DFT results

r2SCAN on r2SCAN+rVV10 geometries gives a C atom (in a molecule with no bond to the surface; bonded to N and 3 C) of intact adsorbed tBuNH2 on amorphous SiO2 with 4.1 OH per nm² (coverage 0.69 per nm²) (remark: one small patch, and a learned potential made the glass; the surface is metastable, as it has a lower form; at best metastable, as a reacted form is lower) a Q<sub>Bader</sub> of C (ground state) of 0.40 e, a net Bader charge of the core-ionized carbon atom, core-hole charge included of -0.73 e and an adsorbate's uptake of Bader electrons in response to core ionisation (overstates the charge transfer) of 0.09.